compound & system & method & remark & −k_B d ln k_des/d(1/T) of the gaseous product at 250 °C [eV] & 250 °C desorption rate constant of the gaseous product, as log10(k/s⁻¹) \\
\hline
hydroxylated α-cristobalite SiO₂(101) (4.9 single silanols/nm²) & reaction O-H* + Ru(EtCp)2 → O-Ru(EtCp)* + EtCpH (Ru(EtCp)2 = bis(ethylcyclopentadienyl)ruthenium) at a full inhibitor layer of (dimethylamino)trimethylsilane (bound by SiMe3(NMe2) + H* → SiC3H9* + C2H7N; 2.5 per nm²), less one molecule per cell,, at a gas pressure of 10 Pa, in a 1.63 nm² simulation cell & transition-state theory on HSE06-D3(BJ)//r2SCAN+rVV10 & not checked against measurements; the separated products may be too high; with estimated vibrations & 0.99 & 8.2 \\